Ru(cymene)(chd)(a) → Ru(cyclo[C(CH(CH<sub>3</sub>)<sub>2</sub>)CHCHC(CH<sub>2</sub>)CHCH])(chd)(a) + H(a) on the Ru(0001) facet precovered by CO at 5.7 per nm², 1.59 nm² cell, chd: 1,3-cyclohexadiene, cymene: p-cymene | optB88-vdW//rev-vdW-DF2 (remark: the same calculation in rev-vdW-DF2 missed its lab check on clean surfaces' barriers) | activation barrier relative to the adsorbed reactant: 0.66 eV | ΔE<sub>a</sub>,app (covered − clean), with gas-phase reference states: -0.06 eV
reaction chd* → cyclo[CH2CHCHCHCHCH]* + H* on Mo(110) precovered with 2.3 (EtCp) per nm², 1.75 nm² cell, chd: 1,3-cyclohexadiene | RPBE//rev-vdW-DF2 (remark: the reactant is unbound in this method, so this means little) | activation barrier relative to the adsorbed reactant: 0.24 eV
the reaction Al(CH3)I* → AlI* + CH3* on Al-terminated D023-ZrAl3(110) | r²SCAN+rVV10//rev-vdW-DF2 (remark: the same calculation in rev-vdW-DF2 missed its lab check) | activation barrier relative to the adsorbed reactant: 0.39 eV
the reaction CHOH* → HCO* + H* on N-terminated ε-TaN(10-11) | r²SCAN+rVV10//rev-vdW-DF2 (remark: the same calculation in rev-vdW-DF2 missed its lab check) | activation barrier relative to the adsorbed reactant: 0.46 eV
reaction Rh(EtCp)(chd)* → Rh(EtCp)* + chd* on Rh(211), chd: 1,3-cyclohexadiene | optB88-vdW//rev-vdW-DF2 (remark: the same calculation in rev-vdW-DF2 missed its lab check; an adsorbate's ring lies on the surface, and has nearly left its metal; DFT didn't follow the whole path) | activation barrier relative to the adsorbed reactant: 0.06 eV
the reaction Ir(C2H4)2(Cp)* → Ir(cyclo[CCHCHCHCH])(C2H4)2* + H* on Ir(211) precovered with 7.7 NH per nm², 1.82 nm² cell | RPBE//rev-vdW-DF2 (remark: an adsorbate's ring lies on the surface, and has nearly left its metal; the reactant is unbound in this method, so this means little; the top lies below the separated reactants or products) | activation barrier relative to the adsorbed reactant: -1.29 eV
elementary step *SiH<sub>3</sub>Br → *SiH<sub>3</sub> + *Br over Sc/Si-terminated ScSi(010) (lattice parameters ordered c < a < b) | RPBE//rev-vdW-DF2 (remark: the saddle has no imaginary mode on a rigid slab; it probably has a faster way to split; the saddle is mainly another motion than the bond's breaking) | activation barrier relative to the adsorbed reactant: 0.03 eV | apparent activation energy relative to the gas-phase reactant: -0.91 eV
step HCl* → Cl* + H* on the Si-terminated CoSi<sub>2</sub>(111) surface with a Cl precoverage of 9.9 nm⁻², 1.12 nm² of surface per periodic cell | RPBE//rev-vdW-DF2 (remark: the surface itself rearranges; the layer rearranges into a lower form than its reference; the layer has a lower arrangement that the search missed; counts from the reactant's rearranged layer; may include a further rebuilding of the surface) | activation barrier relative to the adsorbed reactant: 1.66 eV
reaction Al(N(CH3)2)3* → Al(N(CH3)2)2* + N(CH3)2* on Al-terminated RuAl(100) precovered with 1.9 acac per nm², 1.61 nm² cell, acac: acetylacetonate | rev-vdW-DF2 (remark: this method missed its lab check on clean surfaces' barriers; the barrier may be far too high, as the path may not begin at the reactant's lowest pose; the layer rearranges into a higher form than its reference, and a lower one may exist) | activation barrier relative to the adsorbed reactant: 1.14 eV | apparent activation energy relative to the gas-phase reactant: -1.81 eV | ΔE<sub>a</sub>,app (covered − clean), with gas-phase reference states: 0.35 eV
the reaction Hf(CH2)* → Hf* + CH2* on Si-terminated HfSi(210) (axes b < c < a) | optB88-vdW//rev-vdW-DF2 (remark: the same calculation in rev-vdW-DF2 missed its lab check) | activation barrier relative to the adsorbed reactant: 0.94 eV
cyclo[CCCCHCH](a) → CCHCHCC(a) step on a Ti<sub>5</sub>Si<sub>3</sub>(0001) slab with mixed Si–Ti termination | rev-vdW-DF2 (remark: this method missed its lab check; the program warned about an electronic state) | activation barrier relative to the adsorbed reactant: 1.37 eV
SiH<sub>3</sub>N(CH<sub>3</sub>)<sub>2</sub>* → SiH<sub>2</sub>N(CH<sub>3</sub>)<sub>2</sub>* + H* on Ni/Si-terminated NiSi(111) with 8.6 preadsorbed CO per nm², 1.16 nm² of surface per periodic cell | optB88-vdW//rev-vdW-DF2 (remark: the same calculation in rev-vdW-DF2 missed its lab check on clean surfaces' barriers; the surface itself rearranges; the barrier may be too high, as the path starts above the reactants' lowest state; the layer rearranges into a higher form than its reference, and a lower one may exist) | activation barrier relative to the adsorbed reactant: 1.01 eV